First-principles data

According to r2SCAN, ScTaO$_{3}$F$_{2}$ (Cc, no. 9) has a mass density of 5.99 g/cm3, a signed distance to the hull of all other phases (positive above) of 43 meV per atom and a cohesive energy (E$_{coh}$) of 6.78 eV/atom.
At the r²SCAN+rVV10 level, SnHgTl$_{2}$Te$_{4}$ (I$\bar{4}$2m) shows a mass density of 7.90 g/cm3, a signed distance to the hull of all other phases (positive above) of -17 meV per atom and a cohesive energy (E$_{coh}$) of 2.66 eV/atom.
At the rev-vdW-DF2 level, (NO$_{2}$)H$_{3}$F$_{4}$ (R3, no. 146) shows a mass density of 1.59 g/cm3 and a signed distance to the hull of all other phases (positive above) of 30 meV per atom.
At the r²SCAN+rVV10 level, ThSi2 (P6/mmm) shows a mass density of 7.87 g/cm3, a cohesive energy (E$_{coh}$) of 5.98 eV/atom and a total DOS at the Fermi energy of 0.43 per eV per atom. As measured, ThSi2 (P6/mmm) has a density of 7.828 g/cm³ (hexagonal, X-ray).
According to r²SCAN+U, K$_{2}$MgFeF$_{6}$ (Immm, no. 71) has a mass density of 3.40 g/cm3 and a signed distance to the hull of all other phases (positive above) of 3 meV per atom.
According to r2SCAN, K$_{2}$Li$_{3}$Sb (P3m1, no. 156) has a mass density of 1.71 g/cm3, a cohesive energy (E$_{coh}$) of 1.93 eV/atom and a total DOS at the Fermi energy of 0.20 per eV per atom.
At the r2SCAN level, CaPdCd (Pnma, no. 62) shows a mass density of 6.42 g/cm3, a signed distance to the hull of all other phases (positive above) of -17 meV per atom, a cohesive energy (E$_{coh}$) of 3.05 eV/atom and a total DOS at the Fermi energy of 0.40 per eV per atom.
At the r2SCAN level, NaReN2 (P63/mmc) shows a mass density of 9.44 g/cm3, a signed distance to the hull of all other phases (positive above) of -169 meV per atom and a cohesive energy (E$_{coh}$) of 5.04 eV/atom.
At the r²SCAN+rVV10 level, BaHg$_{2}$Tl$_{6}$ (P$\bar{3}$1m, no. 162) (without spin polarization) shows a mass density of 11.11 g/cm3, a cohesive energy (E$_{coh}$) of 2.15 eV/atom and a total DOS at the Fermi energy of 0.488 per eV per atom.
According to r2SCAN, LaSn (Cmcm, no. 63) has a mass density of 6.62 g/cm3, a signed distance to the hull of all other phases (positive above) of -21 meV per atom, a cohesive energy (E$_{coh}$) of 4.52 eV/atom and a total DOS at the Fermi energy of 0.72 per eV per atom.
According to r2SCAN, Li$_{2}$AuAl (F$\bar{4}$3m, no. 216) has a mass density of 6.73 g/cm3, a signed distance to the hull of all other phases (positive above) of -42 meV per atom, a cohesive energy (E$_{coh}$) of 3.07 eV/atom and a total DOS at the Fermi energy of 0.29 per eV per atom.
According to PBEsol, Hf$_{3}$Ru$_{3}$GeAs$_{2}$ (P$\bar{6}$2m, no. 189) has a mass density of 12.37 g/cm3 and a total DOS at the Fermi energy of 0.51 per eV per atom.
According to r2SCAN, RbReO$_{3}$ (Pm$\bar{3}$m, no. 221) has a mass density of 8.70 g/cm3, a signed distance to the hull of all other phases (positive above) of 139 meV per atom, a cohesive energy (E$_{coh}$) of 5.14 eV/atom and a total DOS at the Fermi energy of 0.36 per eV per atom.
According to PBEsol, LiNiRuGe (Pnma, no. 62) has a mass density of 8.46 g/cm3 and a total DOS at the Fermi energy of 0.39 per eV per atom.
At the r2SCAN level, Mg$_{5}$HgGa$_{3}$Al (R3m, no. 160) shows a mass density of 4.84 g/cm3, a signed distance to the hull of all other phases (positive above) of 80 meV per atom, a cohesive energy (E$_{coh}$) of 2.21 eV/atom and a total DOS at the Fermi energy of 0.32 per eV per atom.
According to r²SCAN+rVV10, B1 sodium fluoride has a mass density of 2.92 g/cm3, a signed distance to the hull of all other phases (positive above) of -625 meV per atom and a cohesive energy (E$_{coh}$) of 3.99 eV/atom. Experimentally, NaF (Fm-3m) has a density of 2.79 g/cm³ (villiaumite, cubic) and a cohesive energy of 182 kcal/mol (six-coordinate structure).
According to r²SCAN+rVV10, CuFeGa$_{2}$Te$_{4}$ (P3m1, no. 156) has a mass density of 5.74 g/cm3, a cohesive energy (E$_{coh}$) of 3.38 eV/atom and a total DOS at the Fermi energy of 0.282 per eV per atom.
According to r²SCAN+rVV10, trisodium dithiophosphate (Na$_{3}$PO$_{2}$S$_{2}$) (C2, no. 5) has a mass density of 2.24 g/cm3 and a cohesive energy (E$_{coh}$) of 4.04 eV/atom.
According to r²SCAN+rVV10, NaMg$_{2}$GeN$_{2}$ (P2$_{1}$/m, no. 11) has a mass density of 3.14 g/cm3, a signed distance to the hull of all other phases (positive above) of 297 meV per atom, a cohesive energy (E$_{coh}$) of 3.47 eV/atom and a total DOS at the Fermi energy of 0.08 per eV per atom.
At the r2SCAN level, strontium metaniobate (SrNb$_{2}$O$_{6}$) (P$\bar{3}$, no. 147) shows a mass density of 4.72 g/cm3, a signed distance to the hull of all other phases (positive above) of 26 meV per atom and a cohesive energy (E$_{coh}$) of 6.63 eV/atom. When SrNb2O6 (monoclinic, P21/c) is measured, the density is 5.11 g/cm³ (298 K).
At the r2SCAN level, CaIn$_{3}$P$_{3}$ (P3m1, no. 156) shows a mass density of 4.51 g/cm3, a signed distance to the hull of all other phases (positive above) of 16 meV per atom and a cohesive energy (E$_{coh}$) of 3.43 eV/atom.
According to r2SCAN, SrPt3Sb (I4mm) has a mass density of 12.49 g/cm3 and a total DOS at the Fermi energy of 0.626 per eV per atom.
At the r²SCAN+rVV10 level, LaRhBe4Si2 (P4/mmm) shows a mass density of 4.78 g/cm3, a signed distance to the hull of all other phases (positive above) of 304 meV per atom, a cohesive energy (E$_{coh}$) of 4.67 eV/atom and a total DOS at the Fermi energy of 0.40 per eV per atom.
According to PBEsol, AcGaO$_{3}$ (Cm, no. 8) has a mass density of 7.46 g/cm3.
At the r2SCAN level, L12 Pt$_{3}$Pb (Pm$\bar{3}$m, no. 221) shows a mass density of 19.19 g/cm3, a signed distance to the hull of all other phases (positive above) of 36 meV per atom, a cohesive energy (E$_{coh}$) of 5.08 eV/atom and a total DOS at the Fermi energy of 0.29 per eV per atom.
At the PBEsol level, LiAl$_{2}$Se$_{3}$I (Cm, no. 8) shows a mass density of 3.85 g/cm3.
At the r2SCAN level, ZrNbAs (Pnma) shows a mass density of 7.85 g/cm3, a cohesive energy (E$_{coh}$) of 5.99 eV/atom and a total DOS at the Fermi energy of 0.464 per eV per atom.
According to r²SCAN+rVV10, LiInSnTe$_{4}$ (I$\bar{4}$, no. 82) has a mass density of 5.20 g/cm3 and a cohesive energy (E$_{coh}$) of 3.03 eV/atom.
According to r2SCAN, CsMoAsO$_{6}$ (P4$_{3}$, no. 78) has a mass density of 5.40 g/cm3, a signed distance to the hull of all other phases (positive above) of 38 meV per atom and a cohesive energy (E$_{coh}$) of 4.74 eV/atom.
According to r²SCAN+rVV10, MgCd$_{3}$F$_{6}$ (R32, no. 155) has a mass density of 5.08 g/cm3, a signed distance to the hull of all other phases (positive above) of 142 meV per atom and a cohesive energy (E$_{coh}$) of 3.65 eV/atom.
At the r²SCAN+rVV10 level, SnBrF (Pmn21) shows a mass density of 5.33 g/cm3 and a cohesive energy (E$_{coh}$) of 3.58 eV/atom.
According to r2SCAN, K$_{2}$MgPd$_{2}$ (P4/nmm, no. 129) has a mass density of 3.00 g/cm3, a signed distance to the hull of all other phases (positive above) of 135 meV per atom, a cohesive energy (E$_{coh}$) of 2.54 eV/atom and a total DOS at the Fermi energy of 0.44 per eV per atom.